Computed values

[PBEsol] orthorhombic TiNb2Ge6 (C222): calculated Eg = 0.00 eV
[r²SCAN] tetragonal Mg2CuAl (P4mm), (110)-oriented surface, film thickness 6.4 Å: E_vac − EF = 3.96 eV
[PET-OMat-S (machine-learned potential)] orthorhombic Ca3Ag2Zn (Cmmm), (100)-oriented surface, film thickness 12.8 Å: surface formation energy = 0.51 J/m²
[r²SCAN] hexagonal HfV6Ge6 (P6/mmm), vanadium-site W, 1/18 substitution (remark: doubtful): substitution energy = 1.00 eV
[r²SCAN+SOC] D022 TaAl3 (I4/mmm), Al-site Nb (site 1 of 2), 1/27 substitution: DOS within ~0.4 eV of EF = 0.242 states/eV per atom
[MS0] rhombohedral In4Al2P3Sb2As (R3) (remark: doubtful: it includes the strain energy of another functional's geometry): In4Al2P3As3–In4Al2P3Sb3 mixing energy (R3 endmembers as reference) = 7.714 meV atom⁻¹
[r²SCAN+rVV10] tetragonal LaYO2Te (I4mm): atomic volume = 20.5 Å³/atom
[WC] rhombohedral Ru (R-3m), (0001)-oriented surface, film thickness 4.3 Å: DOS within ~0.2 eV of EF = 1.356 states/eV per atom
[r²SCAN+rVV10] SiN2 (Pa-3), Mo substituting for Si, 1 in 16: substitution energy = 5.15 eV
[PET-OMat-S (machine-learned potential)] orthorhombic PbCd3Se2Te2 (Amm2): incompressibility = 32 GPa
[MACE-MPA-0 (machine-learned potential)] cubic RhCoAl2 (Fm-3m), Co-site Ru, 1/8 substitution: substitution energy = -0.37 eV
[PBEsol] rhombohedral Hf2MnCo3 (R-3m), Co-site Ru, 1/12 substitution: substitution energy = 0.00 eV
[mBEEF] tetragonal Sn4SbAs2 (I-42m), Sb-site In, 1/5 substitution: DOS within ~0.4 eV of EF = 0.306 states/eV per atom
[HSE06] monoclinic Sr9YAg4Zn2 (Cm), far configuration (remark: doubtful: it includes the strain energy of another functional's geometry): energy of the pair relative to the two isolated defects = -0.055 eV
[HSE06] KYO2 (P63/mmc), neutral H interstitial, 32-atom cell: calculated widest DOS gap near the Fermi level EF = 5.045 eV, calculated E_gap (HOMO-LUMO) = 0.000 eV
[HSE06] orthorhombic VRh2Pt (Ama2) (remark: doubtful: it includes the strain energy of another functional's geometry): formation energy from the elements = -0.51 eV atom⁻¹
[PBEsol] Ti2NbCN2 (I4mm), neutral Ti vacancy (next to 1 C and 5 N), 54-atom cell, from the pure elements: defect formation energy = 4.16 eV
[PBEsol] tetragonal TiCo5Al4 (P4/mmm), (101)-oriented surface, film thickness 8.4 Å: DOS within ~0.2 eV of EF = 0.709 states/eV per atom, spin polarization P close to the Fermi level = -0.63 %, largest atomic spin magnetic moment = 1.245 μB
[WC] tetragonal CaSc4Zn5 (P4/mmm), (101)-oriented surface, film thickness 9.9 Å: E_vac − EF = 2.65 eV
[SCAN+rVV10] hexagonal Sb2Te (P-3m1), Sb-site Sc (site 1 of 3), 1/24 substitution (remark: doubtful): DOS within ~0.4 eV of EF = 0.291 states/eV per atom
[r²SCAN+D3(BJ)] In3P2As (C2), (100) surface, 6.3 Å film: conduction band minimum below the vacuum level = 4.42 eV
[r²SCAN+D3(BJ)] triclinic Hf2Nb2SeS3Te4 (P1): theoretical density = 6.733 g/cc, average distance from each atom to its closest neighbor = 2.607 Å, unit-cell parameter a = 7.312 Å, unit-cell edge length b = 7.319 Å, cell length c = 7.329 Å, mean Se–neighbor distance (3 nearest neighbors) = 2.618 Å
[SOGGA] orthorhombic TlSbO4 (Cmmm), (010)-oriented surface, film thickness 10.8 Å: surface formation energy = 0.40 J/m²
[vdW-DF] monoclinic PtNi6Zn2 (C2/m), (100)-oriented surface, film thickness 15.1 Å: DOS within ~0.2 eV of EF = 1.235 states/eV per atom, spin polarization P close to the Fermi level = -59.42 %, largest atomic spin magnetic moment = 0.655 μB
[r²SCAN] tetragonal In4Al3N7 (I-4m2), N-site C (site 3 of 4), dopant: C, 7.14%: unit-cell parameter a = 3.323 Å, cell length c = 33.70 Å, average distance from the dopant site to its 4 nearest neighbors = 2.084 Å, relative change in volume per atom = 0.965 %
[r²SCAN] YRh2Sn (I4/mmm), In substituting for Sn, 1 in 8: DOS within ~0.4 eV of EF = 0.399 states/eV per atom
[PBEsol] rhombohedral Sr2AuAl (R3m): DOS within ~0.2 eV of EF = 0.858 states/eV per atom, G_Hill = 10.02 GPa, VRH Young's modulus = 26.20 GPa, elastic tensor component C11 = 58.57 GPa, elastic tensor component C12 = 23.50 GPa, elastic tensor component C13 = 12.95 GPa
[PBEsol] tetragonal Ti5Rh3 (P4/mmm): DOS within ~0.4 eV of EF = 0.843 states/eV per atom
[BEEF-vdW] tetragonal Nb3B2 (P4/mbm), (101)-oriented surface, film thickness 8.7 Å: E_vac − EF = 4.00 eV [expt.: Nb3B2 (P4/mbm): work function 3.35 eV (extrapolated to 0 K from linear high-temperature dependence)]
[r²SCAN+rVV10] cubic NbFeIrAl (F-43m), (110)-oriented surface, film thickness 6.4 Å: magnetic moment = 0.43 μB/atom
[HLE16] triclinic CuPbAsO4 (P-1), (010)-oriented surface, film thickness 11.4 Å: conduction band minimum below the vacuum level = 4.19 eV
[r²SCAN] monoclinic MgCd2ZnO4 (Cm), neutral Zn vacancy defect (site 1 of 2), periodic cell with 32 atoms: net μ_spin per cell = 1.999 μB, largest atomic spin magnetic moment = 0.623 μB